DFT results

Within DFT-r2SCAN, Sc-doped antipolar orthorhombic Pbca Hf₀.₅Zr₀.₅O₂ with 12.5% Sc on the cation sites and 3.12% charge-compensating O vacancies on the O sites (in-plane lattice fixed to the polar phase's (111) plane at 0% biaxial strain, most stable orientation of this phase, one Hf₁₄Zr₁₄Sc₄O₆₂ special quasirandom structure) (remark: not checked against measurements) is found to have an energy referenced to the polar Pca21 film of -5.6 meV per formula unit.

Within DFT-r2SCAN, tetragonal (P42/nmc) Hf0.5Zr0.5O2 with Er on 6.25% of the cation sites and compensating vacancies on 1.56% of the O sites (clamped to the polar phase's (111) plane at +2% biaxial strain, in its own lowest orientation, one quasi-random Hf15Zr15Er2O63 cell) (remark: the same calculation in r2SCAN+rVV10 missed its lab check; the tetragonal cell is distorted, and is tetragonal only on average) is found to have an energy referenced to the polar Pca21 film of 8.4 meV per formula unit.

the tetragonal (P42/nmc) phase of HfO₂ doped with Ca on 6.25% of cation sites, with 3.12% of the O sites vacant for charge compensation (in-plane lattice fixed to the polar phase's (111) plane at +2% biaxial strain, most stable orientation of this phase, one Hf₃₀Ca₂O₆₂ special quasirandom structure) was studied in HSE06 on r2SCAN+rVV10 geometries (remark: the same calculation in r2SCAN+rVV10 missed its lab check; the tetragonal cell is distorted, and is tetragonal only on average), where its energy referenced to the polar Pca21 film equals -13.0 meV per formula unit.

Within r2SCAN+rVV10, Pca2₁ ZrO₂ with 6.25% Ga on cation sites, compensated by vacancies on 1.56% of O sites (in-plane lattice fixed to the polar phase's (111) plane at +2% biaxial strain, most stable orientation of this phase, one Zr₃₀Ga₂O₆₃ special quasirandom structure) (remark: not checked against measurements) is found to have an energy referenced to the polar Pca21 film of 0.0 meV per formula unit.

Within HSE06 on r2SCAN+rVV10 geometries, monoclinic P21/c ZrO₂ with 6.25% cation-site In doping and 1.56% of O sites vacant for charge compensation (in-plane lattice fixed to the polar phase's (111) plane at +2% biaxial strain, most stable orientation of this phase, one Zr₃₀In₂O₆₃ special quasirandom structure) (remark: not checked against measurements) is found to have an energy referenced to the polar Pca21 film of -11.7 meV per formula unit.

m-phase ZrO₂ (P21/c) with a cerium content of 6.25% of all cations (in-plane lattice fixed to the polar phase's (001) plane at +3% biaxial strain, most stable orientation of this phase, one Zr₃₀Ce₂O₆₄ special quasirandom structure) was studied in DFT-r2SCAN (remark: not checked against measurements), where its energy referenced to the polar Pca21 film equals -96.5 meV per formula unit.

Within DFT-PBEsol, monoclinic P21/c Hf₀.₅Zr₀.₅O₂ with 3.12% cation-site Ba doping and 1.56% of O sites vacant for charge compensation (in-plane lattice fixed to the polar phase's (111) plane at +2% biaxial strain, most stable orientation of this phase, one Zr₁₆Hf₁₅BaO₆₃ special quasirandom structure) (remark: not checked against measurements) is found to have an energy referenced to the polar Pca21 film of -14.5 meV per formula unit.

polar orthorhombic (Pca21) Hf0.5Zr0.5O2 with Sn on 6.25% of the cation sites (clamped to the polar phase's (111) plane at 0% biaxial strain, in its own lowest orientation, one quasi-random Hf15Zr15Sn2O64 cell) was studied in r2SCAN+rVV10 (remark: not checked against measurements), where its energy referenced to the polar Pca21 film equals 0.0 meV per formula unit.

Y-doped antipolar orthorhombic Pbca ZrO₂ with 12.5% Y on the cation sites and 3.12% charge-compensating O vacancies on the O sites (in-plane lattice fixed to the polar phase's (001) plane at -2% biaxial strain, most stable orientation of this phase, one Zr₂₈Y₄O₆₂ special quasirandom structure) was studied in DFT-PBEsol (remark: not checked against measurements; a more distorted form of the stress-free polar phase is lower), where its energy referenced to the polar Pca21 film equals -44.5 meV per formula unit.

Pca2₁ ZrO₂ with 6.25% Ca on cation sites, compensated by vacancies on 3.12% of O sites (in-plane lattice fixed to the polar phase's (001) plane at 0% biaxial strain, most stable orientation of this phase, one Zr₃₀Ca₂O₆₂ special quasirandom structure) was studied in DFT-PBEsol (remark: not checked against measurements; the polar phase is strongly distorted; the best-oriented polar phase is strongly distorted), where its energy referenced to the polar Pca21 film equals 0.0 meV per formula unit.

Within DFT (LDA), the tetragonal (P42/nmc) phase of HfO₂ doped with Be on 3.12% of cation sites, with 1.56% of the O sites vacant for charge compensation (in-plane lattice fixed to the polar phase's (001) plane at -2% biaxial strain, most stable orientation of this phase, one Hf₃₁BeO₆₃ special quasirandom structure) (remark: the same calculation in r2SCAN+rVV10 missed its lab check; the tetragonal cell is distorted, and is tetragonal only on average) is found to have an energy referenced to the polar Pca21 film of 7.0 meV per formula unit.

antipolar orthorhombic (Pbca) ZrO2 with La on 6.25% of the cation sites and compensating vacancies on 1.56% of the O sites (clamped to the polar phase's (001) plane at -3% biaxial strain, in its own lowest orientation, one quasi-random Zr30La2O63 cell) was studied in DFT-r2SCAN (remark: not checked against measurements), where its energy referenced to the polar Pca21 film equals -65.6 meV per formula unit.

polar orthorhombic (Pca21) ZrO2 with Er on 6.25% of the cation sites and compensating vacancies on 1.56% of the O sites (clamped to the polar phase's (111) plane at 0% biaxial strain, in its own lowest orientation, one quasi-random Zr30Er2O63 cell) was studied in r2SCAN+rVV10 (remark: not checked against measurements), where its energy referenced to the polar Pca21 film equals 0.0 meV per formula unit.

the tetragonal (P42/nmc) phase of HfO₂ doped with Y on 12.5% of cation sites, with 3.12% of the O sites vacant for charge compensation (in-plane lattice fixed to the polar phase's (111) plane at +2% biaxial strain, most stable orientation of this phase, one Hf₂₈Y₄O₆₂ special quasirandom structure) was studied in DFT-r2SCAN (remark: the same calculation in r2SCAN+rVV10 missed its lab check; the tetragonal cell is distorted, and is tetragonal only on average), where its energy referenced to the polar Pca21 film equals -7.2 meV per formula unit.

Within r2SCAN+rVV10, the antipolar Pbca phase of Hf₀.₅Zr₀.₅O₂ with uncompensated oxygen vacancies at 1.56% of the oxygen sites (in-plane lattice fixed to the polar phase's (111) plane at 0% biaxial strain, most stable orientation of this phase, one Hf₁₆Zr₁₆O₆₃ special quasirandom structure) (remark: not checked against measurements) is found to have an energy referenced to the polar Pca21 film of -17.6 meV per formula unit.

Sr-doped antipolar orthorhombic Pbca HfO₂ with 6.25% Sr on the cation sites and 3.12% charge-compensating O vacancies on the O sites (in-plane lattice fixed to the polar phase's (111) plane at 0% biaxial strain, most stable orientation of this phase, one Hf₃₀Sr₂O₆₂ special quasirandom structure) was studied in HSE06 on r2SCAN+rVV10 geometries (remark: not checked against measurements), where its energy referenced to the polar Pca21 film equals -25.1 meV per formula unit.

Y-doped antipolar orthorhombic Pbca Hf₀.₅Zr₀.₅O₂ with 12.5% Y on the cation sites and 3.12% charge-compensating O vacancies on the O sites (in-plane lattice fixed to the polar phase's (001) plane at -2% biaxial strain, most stable orientation of this phase, one Hf₁₄Zr₁₄Y₄O₆₂ special quasirandom structure) was studied in HSE06 on r2SCAN+rVV10 geometries (remark: not checked against measurements), where its energy referenced to the polar Pca21 film equals -32.4 meV per formula unit.

Within DFT-PBEsol, the antipolar Pbca phase of ZrO₂ with uncompensated oxygen vacancies at 1.56% of the oxygen sites (epitaxially constrained to the polar phase's 0% biaxially strained (001) plane, in its own most stable orientation, Zr₃₂O₆₃ cell) (remark: not checked against measurements) is found to have an energy referenced to the polar Pca21 film of -12.6 meV per formula unit.

monoclinic P21/c ZrO₂ with 6.25% cation-site Ba doping and 3.12% of O sites vacant for charge compensation (in-plane lattice fixed to the polar phase's (111) plane at +2% biaxial strain, most stable orientation of this phase, one Zr₃₀Ba₂O₆₂ special quasirandom structure) was studied in DFT (LDA) (remark: not checked against measurements; the polar phase is strongly distorted), where its energy referenced to the polar Pca21 film equals 1.3 meV per formula unit.

Within DFT-r2SCAN, the tetragonal (P42/nmc) phase of HfO₂ doped with Gd on 6.25% of cation sites, with 1.56% of the O sites vacant for charge compensation (in-plane lattice fixed to the polar phase's (001) plane at -1% biaxial strain, most stable orientation of this phase, one Hf₃₀Gd₂O₆₃ special quasirandom structure) (remark: the same calculation in r2SCAN+rVV10 missed its lab check; the tetragonal cell is distorted, and is tetragonal only on average) is found to have an energy referenced to the polar Pca21 film of 42.8 meV per formula unit.

the tetragonal (P42/nmc) phase of ZrO₂ doped with Be on 3.12% of cation sites, with 1.56% of the O sites vacant for charge compensation (in-plane lattice fixed to the polar phase's (111) plane at -2% biaxial strain, most stable orientation of this phase, one Zr₃₁BeO₆₃ special quasirandom structure) was studied in r2SCAN+rVV10 (remark: this method missed its lab check), where its energy referenced to the polar Pca21 film equals -29.5 meV per formula unit.

the tetragonal polymorph of HfO₂ (P42/nmc) with titanium replacing 12.5% of the host cations (in-plane lattice fixed to the polar phase's (001) plane at -2% biaxial strain, most stable orientation of this phase, one Hf₂₈Ti₄O₆₄ special quasirandom structure) was studied in r2SCAN+rVV10 (remark: this method missed its lab check; the tetragonal cell is distorted, and is tetragonal only on average), where its energy referenced to the polar Pca21 film equals 24.6 meV per formula unit.

Within DFT-PBEsol, polar Pca2₁ ZrO₂ with anion-site N at 3.12% and charge-compensating O vacancies at 1.56% of the O sites (epitaxially constrained to the polar phase's 0% biaxially strained (001) plane, in its own most stable orientation, Zr₃₂O₆₁N₂ cell) (remark: not checked against measurements) is found to have an energy referenced to the polar Pca21 film of 0.0 meV per formula unit.

Within HSE06 on r2SCAN+rVV10 geometries, Pbcn-phase HfO₂ with La substituting 6.25% of the cations, compensated by O vacancies at 1.56% of O sites (in-plane lattice fixed to the polar phase's (111) plane at +1% biaxial strain, most stable orientation of this phase, one Hf₃₀La₂O₆₃ special quasirandom structure) (remark: not checked against measurements) is found to have an energy referenced to the polar Pca21 film of 29.3 meV per formula unit.